First-principles data

Calculations on a single Ru adatom on Mg-substituted Cu(100) (Mg in 1/4 of the top layer) with r²SCAN+rVV10 (remark: the added element's arrangement is assumed) yield a closest Cu separation at the diffusion saddle point (lowest-barrier hop) of 2.30 Å, a vertical distance above the clean surface's outermost atom at the saddle of the minimum-barrier hop of 1.52 Å, a q_Bader at the saddle point of the easiest hop of -0.52 e and a magnitude of the adatom's Hirshfeld spin moment at the transition state of the lowest-barrier hop of 2.52 μB.